First-principles data

At the HISS level, interstitial F in a non-crystalline In-Ga-Zn mixed oxide (In:Ga:Zn = 5:1:6 by moles of metal) (site where it relaxes to a fluoride ion in charge state -1, F coordinated to two Zn atoms at 1.95 and 1.97 Å, E_F at the CBM, relative to ½F₂) (remark: a learned potential made the glass; not checked against measurements; one site in one model; includes a lasting rearrangement of the glass) shows a formation energy (charge -1) of -3.29 eV.

At the DD-PBE0 on HSE06 geometries level, the iron–calcium complex (Fe_{Ga}–Ca_{Ga}) in GaN (charge -1, spin 5/2, about Cs symmetry, nucleus: Ca with 4 N at 2.22 to 2.24 Å, part of the defect, 3.17 Å from the atom with the most spin) (remark: the isotropic part lacks core polarization) shows an isotropic ⁴³Ca hyperfine coupling a of -0.65 MHz and an axial ⁴³Ca hyperfine coupling b (A∥ = a + 2b) of -0.18 MHz.